Simulation summary

According to LAK ΔSCF on r²SCAN geometries, a Ti atom (bonded to 1 O at 2.02 Å and 5 N at 2.03 to 2.22 Å; bonded to the added O; in the electrode's outer plane against the amorphous HfO2) at interstitial O (2.0 Å into the amorphous HfO2 from the electrode's outer plane) in a stack of metal-insulator-metal stack of amorphous HfO2 and amorphous SiO2 with TiN(001) electrodes (oxygen excess of 1.7 nm⁻²) (remark: atoms' shifts narrowly missed their lab check; one small model of the interface; includes a wider rearrangement of the stack; atoms move off their sites) has a Ti 2p BE shift vs. the same atom without the defect of 0.56 eV. According to LAK ΔSCF on r²SCAN geometries, a Ti atom (bonded to 6 O at 1.89 to 2.21 Å and 1 N at 2.16 Å; bonded to the added O; 2.0 Å into the amorphous Al2O3 from the electrode's outer plane) at interstitial O (2.1 Å into the amorphous Al2O3 from the electrode's outer plane) in a stack of TiN(001)/a-Al2O3/TiN(001) (+5.2 O/nm²) (remark: atoms' shifts narrowly missed their lab check; one small model of the interface; the stack has a lower, rebuilt form; includes a wider rearrangement of the stack; atoms move off their sites; a final state screened by an electron from the metal, up to 1 eV under the poorly screened one) has a Ti 2p BE shift vs. the same atom without the defect of 0.60 eV. According to PBEsol ΔSCF on r²SCAN geometries, a Ti atom (bonded to 5 N at 2.03 to 2.14 Å; 2.1 Å from the defect's centre; in the electrode's outer plane) at an O vacancy (2.0 Å into the amorphous HfO2 from the electrode's outer plane) in a stack of TiN(001)/a-HfO2/TiN(001) stack (remark: atoms' shifts narrowly missed their lab check; one small model of the interface; the stack has a lower, rebuilt form) has a Ti 2p BE shift vs. the same atom without the defect of -0.49 eV, an initial-state part of the defect-induced Ti 2p BE shift (same atom, with vs. without the defect) of -0.60 eV and a final-state term of ΔE_B(Ti 2p) relative to the same atom in the defect-free model of 0.11 eV. According to PBEsol ΔSCF on r²SCAN geometries, a fluorine-for-oxygen substitution next to the titanium vacancy in anatase titania (charge -3, atom: Ti with 5 O at 1.81 to 2.15 Å and 1 F at 1.97 Å, 2.0 Å from the defect) (remark: such values missed their lab check, which had only other elements) has a Ti 2p XPS chemical shift relative to the defect-free host of -0.29 eV. At the PBEsol ΔSCF on r²SCAN geometries level, a Ti atom (bonded to 3 N at 2.08 to 2.23 Å, 1 C at 2.09 Å and 2 O at 2.18 to 2.19 Å; bonded to the added C; in the electrode's outer plane that the polarization points away from) at C on O's site (1.4 Å outside the electrode's outer plane that the polarization points away from) in a stack of orthorhombic Hf0.5Zr0.5O2 capacitor with TiN(111) electrodes and an excess of 5.6 oxygen atoms per nm² (remark: atoms' shifts narrowly missed their lab check; one small model of the interface; the oxide has a head-to-head domain wall) shows a Ti 2p BE shift vs. the same atom without the defect of -0.07 eV, an initial-state part of the defect-induced Ti 2p BE shift (same atom, with vs. without the defect) of -0.25 eV and a final-state term of ΔE_B(Ti 2p) relative to the same atom in the defect-free model of 0.18 eV. At the HSE06 ΔSCF on r²SCAN geometries level, the titanium vacancy next to interstitial hydrogen in tetragonal strontium titanium oxide (I4/mcm) (charge -3, atom: Ti with 6 O at 1.78 to 2.06 Å, 3.9 Å from the defect) (remark: such values missed their lab check, which had only other elements) shows a Ti 2p XPS chemical shift relative to the defect-free host of -0.53 eV. According to LAK ΔSCF on r²SCAN geometries, a Ti atom (bonded to 1 O at 1.98 Å and 5 N at 2.04 to 2.20 Å; 3.1 Å from the defect's centre; in the electrode's outer plane) at C on O's site (0.8 Å outside the electrode's outer plane) in a stack of stack of ZrO2 (monoclinic, (010) orientation) between TiN(001) electrodes with its oxygen content raised by 5.5 atoms/nm² (remark: atoms' shifts narrowly missed their lab check; one small model of the interface; includes a wider rearrangement of the stack; atoms move off their sites) has a Ti 2p BE shift vs. the same atom without the defect of -0.61 eV. According to PBEsol ΔSCF on r²SCAN geometries, interstitial Ti in monoclinic HfO2 (P21/c) (charge +2, atom: Ti with 6 O at 1.93 to 2.50 Å and 2 Hf at 2.53 Å, part of the defect) (remark: such values missed their lab check, which had only other elements; the ground state's spin is unsure) has a Ti 2p core-level binding energy shift relative to substitutional Ti on the Hf site in charge state 0 of -2.28 eV. At the PBEsol ΔSCF on r²SCAN geometries level, Ti on Si's site next to a vacancy of N in β-Si3N4 (P63/m) (charge -1, on the N site with 3 Si at 1.73 Å, atom: Ti with 3 N at 1.96 to 2.08 Å and 1 Si at 2.51 Å, part of the defect) (remark: such values missed their lab check, which had only other elements) shows a Ti 2p core-level binding energy shift relative to substitutional Ti on the Si site in charge state 0 of -1.65 eV.